## gaseous Ir(MeCp)⁻, anion of: (methylcyclopentadienyl)iridium
ωB97M-V//ωB97X-D3(BJ) results
ground-state spin multiplicity: 4

## gaseous InH(NH2)⁻, anion of: amidohydridoindium
ωB97M-V//ωB97X-D3(BJ) results
remark: a structure keeps a stray imaginary mode
ground-state spin multiplicity: 1

## gaseous Pd(OAc)2
ωB97M-V//PBE0-D3(BJ) results
ground-state spin multiplicity: 1

## gaseous PtMe⁻, anion of: methylplatinum
ωB97M-V//ωB97X-D3(BJ) results
ground-state spin multiplicity: 1

## gaseous Co(O)H⁺, rearranged, cation of: hydridooxocobalt
ωB97M-V//ωB97X-D3(BJ) results
ground-state spin multiplicity: 4

## gaseous MoOI2
ωB97M-V//ωB97X-D3(BJ) results
ground-state spin multiplicity: 3

## gaseous SrCl⁻, anion of: strontium monochloride
ωB97M-V//ωB97X-D3(BJ) results
ground-state spin multiplicity: 1

## gaseous CH2C≡CH⁺, cation of: propargyl radical
ωB97M-V//ωB97X-D3(BJ) results
ground-state spin multiplicity: 1

## gaseous RuO2Br2⁻, anion of: dibromodioxoruthenium
ωB97M-V//ωB97X-D3(BJ) results
ground-state spin multiplicity: 2

## gaseous CH2CH2OH
ωB97M-V//ωB97X-D3(BJ) results
ground-state spin multiplicity: 2

## gaseous Si(OSiH3)3
ωB97M-V//ωB97X-D3(BJ) results
ground-state spin multiplicity: 2

## gaseous NiCl2(AsH3)⁺, cation of: (arsine)dichloronickel
ωB97M-V//ωB97X-D3(BJ) results
ground-state spin multiplicity: 2

## gaseous NiBr⁻, anion of: nickel monobromide
ωB97M-V//ωB97X-D3(BJ) results
remark: a ground state's spin is unsure
ground-state spin multiplicity: 3

## gaseous La(OH)2⁻, anion of: dihydroxolanthanum
ωB97M-V//ωB97X-D3(BJ) results
ground-state spin multiplicity: 1

## gaseous InF
ωB97M-V//PBE0-D3(BJ) results
ground-state spin multiplicity: 1

## gaseous W(CO)2(NO)⁺, cation of: dicarbonyl(nitrosyl)tungsten
ωB97M-V//ωB97X-D3(BJ) results
ground-state spin multiplicity: 1